First-principles data

Cs6ZnCoO5 [Cm, monoclinic] / r²SCAN+U+rVV10 / number of 5p electrons per cesium atom in filled states: 5.9 / cesium 5p band centre (filled states only, valence band top at zero): -8.89 eV / number of 3d electrons per zinc atom in filled states: 9.9 / zinc 3d band centre (filled states only, valence band top at zero): -5.57 eV / number of 3d electrons per cobalt atom in filled states: 7.2 / cobalt 3d band centre (filled states only, valence band top at zero): -2.93 eV